Pt$_4$AgBi (F$\bar{4}$3m); r2SCAN meta-GGA; unscreened plasma energy of free electrons 4.53 eV; plasmonic quality −ε1/ε2 at 633 nm 0.29; sunlight absorbed by an opaque piece 36 %; daylight through a 10 nm film 19 %; mean interband ε2 from 800 to 2500 nm 43
MgAu4Zn2Sn (R-3m); r2SCAN meta-GGA; states at the Fermi level per eV per atom of its element (Au 5d) 0.070; states at the Fermi level per eV per atom of its element (Zn 3d) 0.006; states at the Fermi level per eV per atom of its element (Sn 5s) 0.077; states at the Fermi level per eV per atom of its element (Sn 5p) 0.53
Sc$_3$Zr$_3$RhTe$_2$ (P$\bar{6}$2m); r2SCAN meta-GGA; theoretical band gap 0.00 eV
C8H34Co4N4O18P6 (P-1); r2SCAN+rVV10; shear modulus 8.7 GPa; Young's modulus 22.9 GPa; Poisson ratio 0.31; density 2.11 g/cm³; hydrostatic bulk modulus 19.0 GPa; universal anisotropy index 0.90
ω-Fe (P6/mmm); r2SCAN meta-GGA; interband ε2 (3 eV) 15; interband ε2 (5 eV) 5.3
Sr3RhCmO6 (R-3c); r2SCAN meta-GGA; electron mass (in the ab plane) 5.7 m_e; electron mass (along c) 5.3 m_e
Ag$_4$Sn$_2$Te$_5$ (R$\bar{3}$m); r2SCAN+rVV10; electrons per atom (filled shells, Ag 4d) 9.9; band centre from the Fermi level (filled shells, Ag 4d) -4.28 eV; electrons per atom (filled shells, Sn 5s) 1.8; band centre from the Fermi level (filled shells, Sn 5s) -6.31 eV; electrons per atom (filled shells, Sn 5p) 2.0; electrons per atom (filled shells, Te 5s) 1.8
TiNb2Te2Se4 (Cm); r2SCAN+rVV10; states at the Fermi level 0.38 per eV per atom